DFT results

mono-Cl-terminated Si(100)-(2×1) (one Cl bonded to each dimer atom), etch step (*Si)2(*SiCl)SiCl + HCl(g) → (*Si)(*SiCl)SiCl2 + *SiH (HCl breaking the Si-Si back bond), lateral cell area of 1.18 nm²
functional: r2SCAN+rVV10
zero-point correction to the activation barrier from the adsorbed state: -0.05 eV
ZPE correction to the transition-state energy (vs. separated reactants): -0.03 eV
change in zero-point energy on adsorption, before reaction: 0.02 eV
ZPE correction to the reaction energy (separated reactants → product): 0.06 eV